{"compound": "CHCHCHCHC + O → CCHCHCHC + OH reaction with all species adsorbed on Ru(10-11)", "method": "rev-vdW-DF2", "C-H distance in the transition state (breaking bond) [Å]": 1.43, "H-O distance in the transition state (forming bond) [Å]": 1.36, "magnitude of the transition state's imaginary frequency (rigid slab) [cm-1]": 1536, "net Bader charge on the adsorbate in the transition state [e]": -1.73, "zero-point correction to the forward barrier [eV]": -0.11}